| compound | symmetry | case | theory | result | lab value |
|---|---|---|---|---|---|
| Ge2InGaTe5 | P3m1, No. 156 | at 1 GPa | DFT-LDA | density of states at the Fermi level 0.374 states/eV per atom | - |
| δ-WN | P-6m2 | - | DFT-LDA | density of states at the Fermi level 0.521 states/eV per atom; mean Fermi velocity 6.976 10⁵ m/s | - |
| TaYC2 | R-3m, No. 166 | - | DFT (PBEsol) | density of states at the Fermi level 0.168 states/eV per atom; mean Fermi velocity 5.666 10⁵ m/s; shear modulus (Hill average) 161.9 GPa; Young's modulus (Hill average) 391.7 GPa; elastic constant C11 433.9 GPa; elastic constant C12 105.4 GPa | - |
| HfIr2 | Fd-3m | on the lattice of HfCo2 | DFT (PBEsol) | density of states at the Fermi level 0.664 states/eV per atom | - |
| PbSi9 | C2, No. 5 | - | DFT (r2SCAN) | density of states at the Fermi level 0.304 states/eV per atom | - |
| ordered Mo0.5W0.5Sb | P-3m1, No. 164 | - | LAK | density of states at the Fermi level 0.456 states/eV per atom | - |
| CdGeN2 | P3m1 | - | DFT (PBEsol) | density of states at the Fermi level 0.124 states/eV per atom | - |
| GaAu2Gd2P | P-6m2, No. 187 | - | DFT (PBEsol) | density of states at the Fermi level 0.610 states/eV per atom; largest spin moment on one atom 6.973 μB | - |
| Al | - | - | DFT (PBE) | density of states at the Fermi level 0.413 states/eV per atom; mean Fermi velocity 14.30 10⁵ m/s | - |
| RuWO5 | Amm2 | +1.5% biaxial strain in the (100) plane, other dimensions held | DFT (PBEsol) | density of states at the Fermi level 0.228 states/eV per atom; mean in-plane stress, positive in tension 7.316 GPa | - |
| CeGd3O4 | Amm2, No. 38 | at 5 GPa | DFT (PBE) | density of states at the Fermi level 0.825 states/eV per atom; spin polarisation near the Fermi level -18.70 %; largest spin moment on one atom 6.821 μB | - |
| InAuPdCo | F-43m, No. 216 | at 4 GPa | r2SCAN+rVV10 | density of states at the Fermi level 0.555 states/eV per atom; mean Fermi velocity 6.256 10⁵ m/s; spin polarisation near the Fermi level -46.41 %; largest spin moment on one atom 2.063 μB | - |
| LiAuSb | F-43m | +3% uniaxial strain along [110], other dimensions held | DFT (PBE) | density of states at the Fermi level 0.453 states/eV per atom; mean Fermi velocity 7.476 10⁵ m/s; energy relative to the unstrained cell 3.951 meV/atom; uniaxial stress, positive in tension 1.971 GPa | - |
| PtNiSi | P63/mmc | at 7.5 GPa | DFT (PBEsol) | density of states at the Fermi level 0.512 states/eV per atom | - |
| ScSbSTe2 | R3m, No. 160 | - | PBE+D3(BJ) | density of states at the Fermi level 0.009 states/eV per atom | - |
| Cu2CoTi | P4mm, No. 99 | - | DFT (PBE) | density of states at the Fermi level 0.470 states/eV per atom | - |
| θ-TaN | - | +2.4% biaxial strain in the (0001) plane, other dimensions held | WC+SOC | density of states at the Fermi level 0.023 states/eV per atom | - |
| Mn2GaAlGe2 | P4mm | -1.6% biaxial strain in the (110) plane | DFT-LDA | density of states at the Fermi level 0.839 states/eV per atom; spin polarisation near the Fermi level -71.78 %; largest spin moment on one atom 1.521 μB | - |
| Pd | Fm-3m | - | DFT (r2SCAN) | density of states at the Fermi level 2.319 states/eV per atom; mean Fermi velocity 2.728 10⁵ m/s; shear modulus (Hill average) 40.22 GPa; Young's modulus (Hill average) 112.5 GPa; elastic constant C11 212.9 GPa; elastic constant C12 170.5 GPa | shear modulus 43 GPa (polycrystal, coarse-grained, fully dense), Young's modulus 117 GPa (cold worked), C11 224 GPa (single crystal, 298 K), C12 175.2 GPa (280 K) |
| Ti3NbSi2Ge2 | Pm, No. 6 | - | DFT (PBE) | density of states at the Fermi level 0.638 states/eV per atom | - |
| VNiCu | Imm2 | - | DFT (PBEsol) | density of states at the Fermi level 0.686 states/eV per atom; mean Fermi velocity 3.542 10⁵ m/s | - |
| NiPdSi | P6_3/mmc, No. 194 | - | revPBE | density of states at the Fermi level 0.551 states/eV per atom | - |
| MoHfN | Pmn2_1, No. 31 | - | DFT (PBE) | density of states at the Fermi level 0.537 states/eV per atom | - |
| ScAs | Fm-3m, No. 225 | on the lattice of ScP | DFT (PBE) | density of states at the Fermi level 0.130 states/eV per atom; shear modulus (Hill average) 64.14 GPa; Young's modulus (Hill average) 163.9 GPa; elastic constant C11 284.7 GPa; elastic constant C12 41.84 GPa; elastic constant C44 40.61 GPa | - |